WTiSn2Se8 (space group C2/m, monoclinic) by DFT-LDA => D(E) averaged from about 0.4 eV below to about 0.4 eV above E_F 0.517 states/eV per atom
Sr3W2N6 (space group I4/mmm), on the lattice of Ca3W2N6 by r2SCAN meta-GGA => D(E) averaged from about 0.4 eV below to about 0.4 eV above E_F 0.084 states/eV per atom
Fe2NiB (space group I-4, tetragonal) by HSE06 hybrid DFT => D(E) averaged from about 0.4 eV below to about 0.4 eV above E_F 0.326 states/eV per atom, DOS spin polarization near E_F -38.15 %, largest atomic spin magnetic moment 3.129 μB
Ti4Ru2NiAl9 (space group P4mm, tetragonal) by optB86b-vdW => D(E) averaged from about 0.4 eV below to about 0.4 eV above E_F 0.703 states/eV per atom
Y2Zn17 (space group R-3m, rhombohedral), (0001) biaxial strain, ε = +2.4% by DFT (PBEsol) => D(E) averaged from about 0.4 eV below to about 0.4 eV above E_F 0.255 states/eV per atom, elastic strain energy 10.13 meV/atom, mean biaxial stress (tension positive) 4.766 GPa
Ni12InSi3 (space group P4/mmm) by r2SCAN meta-GGA => D(E) averaged from about 0.4 eV below to about 0.4 eV above E_F 0.760 states/eV per atom
Gd2YMn4Sn4 (space group Immm, orthorhombic) by MS0 (remark: not the ground state) => D(E) averaged from about 0.4 eV below to about 0.4 eV above E_F 0.713 states/eV per atom, DOS spin polarization near E_F -50.47 %, largest atomic spin magnetic moment 6.941 μB
Ag12In3Sn (space group Im-3m) by DFT (PBEsol) => D(E) averaged from about 0.4 eV below to about 0.4 eV above E_F 0.310 states/eV per atom